Simulation summary

1. PtSSe (S-Pt-Se from the bottom) on SnS2 bilayer with the top layer displaced halfway from the AbC AbC toward the AbC BcA stacking, sites labeled bottom to top, uppercase for anions and lowercase for cations, strained to the same lattice parameter: r²SCAN+rVV10 (remark: not checked against measurements) energy relative to AbC AbC stacking 20.78 meV per unit cell, interlayer spacing between the facing atomic planes 3.086 Å, electrostatic potential step (vacuum above minus below) 625.7 mV
2. a parallel bilayer of CdI2-type CaBr2 midway between AbC AbC and AbC BcA stacking, sites lettered from the bottom, anions in capitals: HSE06-D3(BJ) on r²SCAN+rVV10 geometries (remark: not checked against measurements; sensitive to the layer spacing, which this method didn't relax) energy relative to AbC AbC stacking 20.72 meV per unit cell
3. parallel bilayer of MgBr2 midway between AbC AbC and AbC BcA stacking, stacking order: bottom → top, anions: uppercase: optB86b-vdW (remark: not checked against measurements; sensitive to the choice of valence shells) energy relative to AbC AbC stacking 12.35 meV per unit cell, interlayer spacing between the facing atomic planes 3.362 Å
4. bilayer of ZrSSe (S-Zr-Se from the bottom) on SnS2 in AbC CaB stacking, sites labeled bottom to top, uppercase for anions and lowercase for cations, strained to the same lattice parameter: optB86b-vdW (remark: not checked against measurements; sensitive to the choice of valence shells) energy relative to AbC AbC stacking 80.91 meV per unit cell, interlayer spacing between the facing atomic planes 3.545 Å
5. parallel bilayer of MgCl2 in AbC CaB stacking, stacking order: bottom → top, anions: uppercase: DFT-LDA (remark: not checked against measurements) energy relative to AbC AbC stacking 35.42 meV per unit cell, interlayer spacing between the facing atomic planes 3.549 Å
6. a parallel bilayer of CdCl2 on SnSe2 in AbC CaB stacking, sites lettered from the bottom, anions in capitals, strained to a common lattice: DFT-LDA (remark: not checked against measurements) energy relative to AbC AbC stacking 52.06 meV per unit cell, interlayer spacing between the facing atomic planes 3.643 Å, electrostatic potential step (vacuum above minus below) 54.1 mV
7. parallel bilayer of CdI2-type ZnBr2 on ZrS2 in AbC CaB stacking, sites labeled bottom to top, uppercase for anions and lowercase for cations, strained to the same lattice parameter: DFT-LDA (remark: not checked against measurements) energy relative to AbC AbC stacking 54.38 meV per unit cell, interlayer spacing between the facing atomic planes 3.541 Å, electrostatic potential step (vacuum above minus below) 183.5 mV